Computed values

[r2SCAN] Mn2FePdNi2 in P3m1: formation energy from the elements = -0.10 eV atom⁻¹
[rev-vdW-DF2] MgSe2 in P-3m1: formation energy from the elements = -0.48 eV atom⁻¹
[r²SCAN+rVV10] orthorhombic CoSnAl2 in Cmcm: formation energy from the elements = -0.12 eV atom⁻¹
[LDA] rhombohedral VPd2Au in R-3m (remark: doubtful: it includes the strain energy of another functional's geometry): formation energy from the elements = -0.13 eV atom⁻¹